First-principles data

1. elementary step RhCl(PF₃)₂* → Rh(PF₃)₂* + Cl* on CH₃-covered Rh(111) with 6.4 preadsorbed CH₃ per nm², A = 1.57 nm²: harmonic transition-state theory on RPBE//rev-vdW-DF2 (remark: the saddle has no imaginary mode on a rigid slab; any barrier to entering the layer is left out; may be too fast, as any rise to the separated fragments isn't counted) decadic logarithm of the reactive sticking coefficient at 300 °C in the absence of blocking by the layer -3.9
2. Al(CH₃)₂Cl(ad) → Al(CH₃)₂(ad) + Cl(ad) on Al/Ni-terminated NiAl(110) precovered with CO at 8.5 × 10¹⁴ cm⁻², A = 0.94 nm²: harmonic transition-state theory on optB88-vdW//rev-vdW-DF2 (remark: the same calculation in rev-vdW-DF2 missed its lab check on clean surfaces' barriers; the saddle has no imaginary mode on a rigid slab; any barrier to entering the layer is left out; may be too fast, as any rise to the separated fragments isn't counted) decadic logarithm of the reactive sticking coefficient at 300 °C in the absence of blocking by the layer -2.4
3. the reaction SiCl4* → SiCl3* + Cl* on Si-terminated tetragonal WSi2(112) precovered with 12.1 O per nm², 1.24 nm² cell: harmonic transition-state theory on RPBE//rev-vdW-DF2 (remark: the barrier may be too high, as the path starts above the reactants' lowest state; the surface itself rearranges; the layer rearranges into a higher form than its reference, and a lower one may exist; may include a further rebuilding of the surface; the barrier may be too low, as DFT didn't follow the whole path; may be too fast, as any rise to the separated fragments isn't counted) decadic logarithm of the reactive sticking coefficient at 300 °C in the absence of blocking by the layer -26.2
4. reaction RuCp2* → Ru(Cp)* + (Cp)* on Ru(10-15) precovered with 8.9 CO per nm², A = 1.69 nm²: harmonic transition-state theory on r2SCAN+rVV10//rev-vdW-DF2 (remark: the same calculation in rev-vdW-DF2 missed its lab check on clean surfaces' barriers; the saddle has no imaginary mode on a rigid slab; any barrier to entering the layer is left out; may be too fast, as any rise to the separated fragments isn't counted) decadic logarithm of the reactive sticking coefficient at 300 °C in the absence of blocking by the layer 0.0
5. the reaction SiHCl3* → SiHCl2* + Cl* on Si-terminated CoSi2(111) precovered with 2.7 Me-amd per nm², 1.49 nm² cell, Me-amd: N,N'-dimethylacetamidinate: harmonic transition-state theory on RPBE//rev-vdW-DF2 (remark: the layer has a lower arrangement that the search missed; the barrier may be too low, as DFT didn't follow the whole path) decadic logarithm of the reactive sticking coefficient at 300 °C in the absence of blocking by the layer -16.9
6. elementary step MoO₂Br₂* → MoO₂Br* + Br* on CO-covered Mo(110) with 10.7 preadsorbed CO per nm², A = 1.12 nm²: harmonic transition-state theory on rev-vdW-DF2 (remark: this method missed its lab check on clean surfaces' barriers; the saddle has no imaginary mode on a rigid slab; any barrier to entering the layer is left out; may be too fast, as any rise to the separated fragments isn't counted) decadic logarithm of the reactive sticking coefficient at 300 °C in the absence of blocking by the layer -0.3
7. reaction Al(CH3CH(CH2)CH3)3* → Al(CH3CH(CH2)CH3)2* + CH3CH(CH2)CH3* on Al-terminated θ-CuAl2(001) precovered with 1.6 hfac per nm², 1.83 nm² cell, hfac: hexafluoroacetylacetonate: harmonic transition-state theory on rev-vdW-DF2 (remark: this method missed its lab check on clean surfaces' barriers; the barrier may be far too high, as the top wasn't joined to the reactant; no saddle, as the path falls straight to the products; may be too fast, as any rise to the separated fragments isn't counted) decadic logarithm of the reactive sticking coefficient at 300 °C in the absence of blocking by the layer -6.0
8. the reaction AlCl3* → AlCl2* + Cl* on Al/Sc-terminated Al3Sc(111) precovered with 16.4 Al per nm², 1.16 nm² cell: harmonic transition-state theory on r2SCAN+rVV10//rev-vdW-DF2 (remark: the same calculation in rev-vdW-DF2 missed its lab check on clean surfaces' barriers; the surface itself rearranges; may be too fast, as any rise to the separated fragments isn't counted; further bonds break past the saddle) log₁₀ of the surface reaction probability per collision from the gas phase at 300 °C 0.0
9. the reaction IrCl(CO)3* → IrCl(CO)2* + CO* on Ir(111) precovered with 11.6 Al per nm², 1.03 nm² cell: harmonic transition-state theory on RPBE//rev-vdW-DF2 (remark: the search may have missed a lower arrangement of the layer; the path may rise further; only an estimate, as no saddle converged; may be too fast, as any rise to the separated fragments isn't counted; further bonds break past the saddle) log₁₀ of the surface reaction probability per collision from the gas phase at 300 °C -10.8
10. SiF₃N(CH₃)₂(ads) → N(CH₃)₂(ads) + SiF₃(ads) on RhSi(011) with Si termination, MnP structure type, axes b < a < c: harmonic transition-state theory on optB88-vdW//rev-vdW-DF2 (remark: the same calculation in rev-vdW-DF2 missed its lab check on barriers) log₁₀ of the surface reaction probability per collision from the gas phase at 300 °C -0.2
11. the reaction MoCl5* → MoCl4* + Cl* on Si-terminated tetragonal MoSi2(112) precovered with 5.6 I per nm², 1.24 nm² cell: harmonic transition-state theory on rev-vdW-DF2 (remark: this method missed its lab check on clean surfaces' barriers; the surface itself rearranges; the layer rearranges into a higher form than its reference, and a lower one may exist; the search may have missed a lower arrangement of the layer; any barrier to entering the layer is left out) decadic logarithm of the reactive sticking coefficient at 300 °C in the absence of blocking by the layer 0.0
12. SiH₄* → SiH₃* + H* elementary reaction on Si-terminated PtSi ((011) facet, axes b < a < c) with an F precoverage of 5.7 per nm², A = 1.58 nm²: harmonic transition-state theory on optB88-vdW//rev-vdW-DF2 (remark: the same calculation in rev-vdW-DF2 missed its lab check on clean surfaces' barriers; the layer has a lower arrangement that the search missed; the surface itself rearranges; counts from the reactant's rearranged layer; any barrier to entering the layer is left out) decadic logarithm of the reactive sticking coefficient at 300 °C in the absence of blocking by the layer -5.5